Computed values

1. a free-standing (001) film of 8 cation layers cut from tetragonal (P42/nmc) HfO2, indexed on a 3.6 × 3.6 × 5.2 Å cell, with 2 × (O replaced by 2 F) on each face per 25 Å² cell: PBEsol on r2SCAN+rVV10 geometries (remark: not checked against measurements; the film left that phase as it relaxed, and what it became depends on the search) surface excess energy per unit area, averaged over the top and bottom surfaces and referenced to the crystal and free HF and H₂O at 0 K -1.179 J/m², ΔE vs. bulk m-phase (P21/c) and free HF and H₂O at 0 K -99.0 meV per cation, substitution energy per O replaced with 2 F, relative to the clean slab, with HF as reactant and H₂O as by-product (negative if exothermic) -2.083 eV, size of the vacuum-level shift from one face to the other 0.00 eV
2. substrate-free ZrO₂ film with a thickness of 7 cation layers, cut parallel to the (101) plane of the polar Pca21 crystal, polar c axis, bare surfaces: r2SCAN+rVV10 (remark: not checked against measurements; includes the effect of the field from its faces' net charge; it may have no barrier to the lower form; only metastable) surface excess energy per unit area relative to the parent crystal, averaged over both sides 2.128 J/m², relative energy ΔE referenced to monoclinic P21/c bulk 738.3 meV per cation, excess energy over the most stable geometry identified for the same slab 34 meV per cation
3. free-standing (100) slab of tetragonal (P42/nmc) Hf₀.₅Zr₀.₅O₂ with 8 cation layers, indexed on a 3.6 × 3.6 × 5.2 Å cell, Hf and Zr in alternate planes, in-plane lattice relaxed, with areas as cut, bare: HSE06 on r2SCAN+rVV10 geometries (remark: not checked against measurements; the film left that phase as it relaxed, and what it became depends on the search) surface excess energy per unit area relative to the parent crystal, averaged over both sides 0.720 J/m², relative energy ΔE referenced to monoclinic P21/c bulk 332.7 meV per cation, size of the vacuum-level shift from one face to the other 0.00 eV